Compound & Space group & Case & Method & Remark & Result \\
\hline
CuIn$_{3}$ & #194 & - & PBEsol & - & density of states within about 0.2 eV of the Fermi level 0.380 states/eV per atom; energy relative to the P3m1 structure 61.33 meV/atom \\
Ti4GeC2P & P-6m2 & +0.5% uniaxial strain along [11-20] & PET-MAD-S 1.6 (machine-learned potential) & - & volume 13 Å³ per atom \\
Rh$_{5}$GaAs & #123 & - & r2SCAN & doubtful: two programs disagree under PBEsol & extinction coefficient at 589 nm 4.168; refractive index at 193 nm 1.424 \\
NiAs-type molybdenum mononitride & - & under +3.6% shear between [11-20] and [1-100] & MGGAC & - & density of states within about 0.2 eV of the Fermi level 0.469 states/eV per atom; mean Fermi velocity 6.884 10⁵ m/s \\